amorphous In-Zn mixed oxide with a molar In-to-Zn ratio of 2:1, In atom (bonded to 6 O; 3.34 Å from the defect) at interstitial H (charge -1; as H on metal; nearest metals In at 1.7 Å, Zn at 1.8 Å, In at 2.1 Å, In at 3.3 Å and In at 3.4 Å)
functional: LAK on r²SCAN geometries
remark: such values missed their lab check, which had only other elements; a learned potential made the glass; usually not the lowest form at this charge
nuclear quadrupole interaction constant C_Q(¹¹⁵In): 161 MHz